First-principles data

gas-phase dissociation ScH(OiPr)2 → Sc(OiPr)2 + H by ωB97M-V//ωB97X-D3(BJ) (remark: not checked against measurements) => 0 K bond dissociation energy 3.12 eV